First-principles data

ωB97M-V/SMD//B3LYP-D4 with no outer waters gives [Rh(C3H4N2)(H2O)5]³⁺ dissolved in water (octahedral, singlet, ligand bound by 1 ring N, protonated at ring N; ligand, in any protonation state: imidazole) a HOMO energy of -9.703 eV, a LUMO energy (may be a diffuse state) of -0.674 eV, a continuum solvation energy of -1826.8 kJ/mol and a dipole moment (about the center of mass) of 9.42 D. r2SCAN gives a cobalt atom occupying a gallium lattice site in Ga3AlP4 (P-43m, cubic) (alloy with an ordered atomic arrangement) a distance from the Co atom to its nearest neighbour, P (charge +1) of 2.20 Å, a displacement of the Co atom from the lattice site (charge +1) of 0.06 Å, a distance from the Co atom to its nearest neighbour, P (charge -1) of 2.28 Å, a displacement of the Co atom from the lattice site (charge -1) of 0.01 Å, a distance from the Co atom to its nearest neighbour, P (charge -2) of 2.26 Å and a displacement of the Co atom from the lattice site (charge -2) of 0.11 Å. r²SCAN with HSE06 band edges predicts that a lithium atom occupying a hafnium lattice site in HZO (P2_1, monoclinic) (alloy with an ordered atomic arrangement) (remark: the host's gap may be too narrow; the carriers probably lie mostly on the host's atoms) has a transition level above valence band (-1/-3) of 1.60 eV and a transition level below conduction band (-1/-3) of 4.11 eV. DD-r²SCAN gives a zirconium atom occupying a gallium lattice site neighboring a calcium atom occupying a gallium lattice site in monoclinic gallia (lowest formation energy configuration for each q) (remark: not checked against measurements) a relaxation volume (charge 0) of 21.0 Å³, a slope of the formation energy with tensile biaxial strain in the (001) plane (charge 0) of -375 meV/% and a slope of the formation energy with tensile strain under uniaxial stress along [100] (charge 0) of -81 meV/%. harmonic transition-state theory on r²SCAN+rVV10//rev-vdW-DF2 predicts that the reaction Ir(EtCp)(cod)* → Ir(EtCp)* + cod* on Ir(111) precovered with 3.7 CO per nm² (1.61 nm² cell, cod: 1,5-cyclooctadiene) (remark: the same calculation in rev-vdW-DF2 missed its lab check on clean surfaces' barriers; the barrier may be too high, as the path starts above the reactants' lowest state; a lower path, on which other bonds change too, may exist; DFT didn't follow the whole path; may be too fast, as any rise to the separated fragments isn't counted) has a log10 of the forward rate constant in s⁻¹ (200 °C) of -4.9, a log10 of the forward rate constant in s⁻¹ (300 °C) of -1.7, a log10 of the forward rate constant in s⁻¹ (400 °C) of 0.6 and a log10 of the reaction probability per collision from the gas (300 °C, if the layer doesn't block it) of -4.2. r²SCAN with HSE06 band edges predicts that a zinc interstitial in InAl3P4 (P-43m, cubic) (alloy with an ordered atomic arrangement) (remark: a lower state may be missing; a charge may not be stable; the host's gap may be too narrow) has a transition level above valence band (+2/+1) of 1.76 eV, a transition level below conduction band (+2/+1) of 0.64 eV, a transition level above valence band (+1/0) of 1.83 eV and a transition level below conduction band (+1/0) of 0.57 eV. r2SCAN predicts that Zn segregant at the Σ11 (332)[1-10] STGB in fcc Cu (most stable site, solute coverage of 1 atom per 1.20 nm²) has a shortest Zn-Cu distance from the solute of 2.52 Å, a Bader charge of the Zn solute of 0.27 e and a Voronoi volume of the Zn solute of 13.2 Å³. DD-PBE0 on HSE06 geometries predicts that Al on Ti's site next to F on O's site in rutile TiO2 (P42/mnm) (charge -1, spin 1/2, about C1 symmetry, nucleus: F with 1 Al at 1.91 Å and 2 Ti at 2.18 to 2.20 Å, part of the defect, 4.44 Å from the atom with the most spin) has an isotropic ¹⁹F hyperfine coupling a of -0.51 MHz, an axial ¹⁹F hyperfine coupling b (A∥ = a + 2b) of 0.34 MHz and a net spin on the atom (in its Voronoi cell) of 0.000 electrons.